Calculated properties

Formula	Symmetry	Functional	Result
CaBiSe2F	P4/nmm	r2SCAN shifted to the HSE06 gap + spin-orbit coupling	direct absorption onset at α = 10 μm⁻¹ 1.15 eV
Cs2In3Cl5	C2/m	r2SCAN+rVV10 shifted to the HSE06 gap	direct absorption onset at α = 10 μm⁻¹ 2.90 eV
Li5ThP3	Cmcm	r2SCAN shifted to the HSE06 gap	direct absorption onset at α = 10 μm⁻¹ 1.85 eV
RbBa2VF8	P2/m	r2SCAN+U shifted to the HSE06 gap	direct absorption onset at α = 10 μm⁻¹ 8.73 eV
Mg3CoO4	Cmmm	r2SCAN+U shifted to the HSE06 gap	direct absorption onset at α = 10 μm⁻¹ 6.13 eV
C6H4CdN4S2	P21/m	r2SCAN+rVV10 shifted to the HSE06 gap	direct absorption onset at α = 10 μm⁻¹ 4.22 eV
S	P3_121	r2SCAN+rVV10 shifted to the HSE06 gap	direct absorption onset at α = 10 μm⁻¹ 3.42 eV
CsAuUTe3	Cmcm	r2SCAN+rVV10 shifted to the HSE06 gap	direct absorption onset at α = 10 μm⁻¹ 2.17 eV
FeSc7Br12	R-3	r2SCAN+rVV10 shifted to the HSE06 gap	direct absorption onset at α = 10 μm⁻¹ 2.13 eV
LiTlUSe3	Cmcm	r2SCAN+rVV10 shifted to the HSE06 gap	direct absorption onset at α = 10 μm⁻¹ 3.30 eV
RbBS3	P2_1/c	r2SCAN shifted to the HSE06 gap	direct absorption onset at α = 10 μm⁻¹ 4.69 eV; ideal solar cell efficiency for a 0.5 μm thick absorber with direct absorption only 0.5 %
Hf2MoO6	P-1	r2SCAN+U shifted to the HSE06 gap	direct absorption onset at α = 10 μm⁻¹ 3.64 eV; direct contribution to the absorption coefficient at 589 nm 6.1 per μm